- MgAl2O4 spinel in Fd-3m, Ru on Mg's site: DFT (r2SCAN) (remark: the spin is unsure) number of unpaired electrons (q = -2) 2, on-site magnetic moment of Ru in the +4 charge state, integrated over the PAW sphere 1.09 Bohr magnetons, on-site magnetic moment of Ru in the +3 charge state, integrated over the PAW sphere 0.63 Bohr magnetons, on-site magnetic moment of Ru in the +1 charge state, integrated over the PAW sphere 3.78 Bohr magnetons, on-site magnetic moment of Ru in the 0 charge state, integrated over the PAW sphere 3.23 Bohr magnetons, on-site magnetic moment of Ru in the -1 charge state, integrated over the PAW sphere 2.44 Bohr magnetons
- rhombohedral lithium niobate in R3c, interstitial silver: DFT (r2SCAN) (remark: the spin is unsure; a lower state may be missing) number of unpaired electrons (q = 0) 1
- BiSbTe3 in P2/m, Mn on Bi's site, an ordered alloy: r2SCAN+rVV10 number of unpaired electrons (q = -1) 5, on-site magnetic moment of Mn in the -1 charge state, integrated over the PAW sphere 4.37 Bohr magnetons
- zinc-blende ZnS in F-43m, Hf on Zn's site: DFT (r2SCAN) (remark: the spin is unsure) number of unpaired electrons (q = +2) 0.0, number of unpaired electrons (q = +1) 1, number of unpaired electrons (q = 0) 2, on-site magnetic moment of Hf in the +1 charge state, integrated over the PAW sphere 0.59 Bohr magnetons, on-site magnetic moment of Hf in the 0 charge state, integrated over the PAW sphere 1.07 Bohr magnetons
- MgZn7Se8 in F-43m, Ta on Mg's site, an ordered alloy: DFT (r2SCAN) (remark: the spin is unsure) number of unpaired electrons (q = +3) 0.0, number of unpaired electrons (q = +2) 1, number of unpaired electrons (q = +1) 2, on-site magnetic moment of Ta in the +2 charge state, integrated over the PAW sphere 0.68 Bohr magnetons, on-site magnetic moment of Ta in the +1 charge state, integrated over the PAW sphere 1.28 Bohr magnetons
- argutite (germanium dioxide), interstitial platinum: DFT (r2SCAN) (remark: the spin is unsure; a lower state may be missing) number of unpaired electrons (q = +4) 0.0, number of unpaired electrons (q = +3) 1, number of unpaired electrons (q = +2) 0.0, number of unpaired electrons (q = +1) 1, number of unpaired electrons (q = 0) 0.0, on-site magnetic moment of Pt in the +3 charge state, integrated over the PAW sphere 0.56 Bohr magnetons
- HZO in Cmmm, potassium on the zirconium site: DFT (r2SCAN) number of unpaired electrons (q = -2) 1, number of unpaired electrons (q = -3) 0.0
- cubic indium aluminum arsenide (InAl3As4) in P-43m, lithium on the indium site, an ordered alloy: DFT (r2SCAN) number of unpaired electrons (q = -1) 1, number of unpaired electrons (q = -2) 0.0, on-site magnetic moment of Li in the -1 charge state, integrated over the PAW sphere 0.02 Bohr magnetons
- HfSiO4 in I41/amd, Au on Hf's site: DFT (r2SCAN) (remark: the spin is unsure) number of unpaired electrons (q = +3) 0.0, number of unpaired electrons (q = +1) 0.0, number of unpaired electrons (q = 0) 1, number of unpaired electrons (q = -1) 0.0, number of unpaired electrons (q = -2) 1, number of unpaired electrons (q = -3) 0.0
- rhombohedral aluminum fluoride, interstitial gold: DFT (r2SCAN) (remark: a lower state may be missing; the spin is unsure; the guest may have taken a host atom's site) number of unpaired electrons (q = -1) 0.0